First-principles data

DFT-HSE06 predicts that HfTi3O8 in P-1 has a calculated least direct gap of 4.18 eV, a calculated band gap with spin-orbit coupling of 4.06 eV and a calculated least direct gap with spin-orbit coupling of 4.18 eV. r²SCAN+rVV10 gives SrCuAlTe3 in P21/m a band centre from the valence band top (filled shells, Te 5p) of -3.05 eV. r²SCAN+rVV10 gives La3Sc2Se7 in C2/m, no. 12 an elastic constant (C44) of 33.9 GPa, an elastic constant (C55) of 26.6 GPa, an elastic constant (C66) of 47.5 GPa, an elastic constant (C15) of 0.2 GPa, an elastic constant (C25) of -0.6 GPa and an elastic constant (C35) of 5.3 GPa. DFT-r2SCAN predicts that the Mössbauer hyperfine parameters of 119Sn in HfTiSn in P4/nmm, no. 129 has an isomer shift against CaSnO3 or SnO2 (Sn) of 1.60 mm/s. DFT-r2SCAN gives Hf2Rh5Pt in Pbam, no. 55 an absorption of a small sphere in water (400 to 700 nm) of 11 μm²/μm³ and an absorption of a small sphere in water (700 to 1350 nm) of 4.0 μm²/μm³. DFT-r2SCAN gives Pr2WC2 in P42/mnm, no. 136 an interband ε2 (0.5 eV) of 33, an interband ε2 (0.75 eV) of 43, an interband ε2 (1 eV) of 40, an interband ε2 (1.25 eV) of 25, an interband ε2 (1.5 eV) of 19 and an interband ε2 (2 eV) of 15. DFT-r2SCAN predicts that La6In5Ge in Cmmm, no. 65 has a reflectance (450 nm) of 56 %, a reflectance (550 nm) of 60 %, a reflectance (633 nm) of 58 % and a reflectance (650 nm) of 58 %. DFT-r2SCAN predicts that Hf2CoRh in P4/mmm has an elastic constant (C11) of 230 GPa, an elastic constant (C12) of 153 GPa, an elastic constant (C13) of 122 GPa, an elastic constant (C33) of 282 GPa, an elastic constant (C44) of 71.9 GPa and an elastic constant (C66) of 71.1 GPa. r²SCAN+rVV10 predicts that FrCuCl2 in Cmcm, no. 63 has a volume of 27.1 Å³/atom. r²SCAN+U predicts that Fe4(PO4)3(OH)3 in C2/c has a largest spin moment within a sphere of 3.97 μB, a mean spin splitting in the top 1 eV of filled states of 0.023 eV, a mean spin splitting in the bottom 1 eV of empty states of 0.007 eV and a best other order less best altermagnet of 1.5 meV per magnetic atom. DFT-r2SCAN gives ErIr2Si2 in I4/mmm a volume of 16.2 Å³/atom. DFT-r2SCAN predicts that La2Co2Zn2C in C2/m, no. 12 has an electrons per atom (filled shells, Zn 3d) of 9.9, a band centre from the Fermi level (filled shells, Zn 3d) of -7.04 eV, an electrons per atom (filled shells, C 2p) of 3.2 and a band centre from the Fermi level (filled shells, C 2p) of -3.63 eV. DFT-r2SCAN gives Sc5HfIn2 in Pbam, no. 55 a field gradient Vzz (Hf) of -10.3 ×10²¹ V/m², a field gradient's asymmetry (Hf) of 0.30, a quadrupole coupling size (Hf) of 842 MHz, a highest NQR line (Hf) of 179 MHz, a field gradient Vzz (In) of 0.34 ×10²¹ V/m² and a field gradient's asymmetry (In) of 0.03. r²SCAN+rVV10 predicts that (H3O)TcO4 in P1, no. 1 has an electron effective mass of 4.10 m_e. DFT-r2SCAN predicts that aluminum monosulfide in Pnnm, no. 58 has an electron effective mass of 1.40 m_e. r²SCAN shifted to the HSE06 gap predicts that Ac6CmO12 in R-3, no. 148 has a calculated onset above band gap of 0.08 eV, an onset of direct absorption at 10 per μm of 2.55 eV, a direct absorption at 589 nm of 4.7 per μm and an efficiency of an ideal solar cell 0.5 μm thick by direct absorption of 27.1 %. r²SCAN + SOC predicts that RbKRe2O8 in C2/m, no. 12 has a valence spin splitting of 0.00 meV, a valence spin splitting coefficient α of 0.00 eV Å, a conduction spin splitting of 0.00 meV and a conduction spin splitting coefficient α of 0.00 eV Å. DFT-r2SCAN predicts that KPdF3 in Pm-3m, no. 221 has a mean Bader basin volume (K) of 20.0 Å³, a mean Bader basin volume (Pd) of 14.0 Å³ and a mean Bader basin volume (F) of 14.5 Å³. r²SCAN+rVV10 gives C7H6BrN3O in P-1, no. 2 an elastic constant (C44) of 6.2 GPa, an elastic constant (C55) of 12.7 GPa, an elastic constant (C66) of 11.0 GPa, an elastic constant (C14) of -3.1 GPa, an elastic constant (C15) of -5.2 GPa and an elastic constant (C16) of 4.0 GPa. DFT-r2SCAN predicts that RaB2C2 in I4/mcm, no. 140 has an electron effective mass of 0.75 m_e. DFT-r2SCAN predicts that CrMnIrAl in F-43m has a mean Bader charge (Cr) of 0.43 e, a mean Bader charge (Mn) of 0.60 e, a mean Bader charge (Ir) of -2.85 e and a mean Bader charge (Al) of 1.82 e. r²SCAN+U predicts that PtCrTaO6 in P42nm has a mean Bader basin volume (Pt) of 12.3 Å³, a mean Bader basin volume (Cr) of 7.7 Å³, a mean Bader basin volume (Ta) of 9.0 Å³ and a mean Bader basin volume (O) of 11.5 Å³. r²SCAN+rVV10 gives Cs2Co2PdSe4 in Fmmm, no. 69 an electron effective mass of 1.40 m_e. r²SCAN+U predicts that MnIn2VCl6 in P-1, no. 2 has an electron mass (at 2° from the normal to the ab plane) of 0.79 m_e and an electron mass (across that direction) of 0.94 m_e.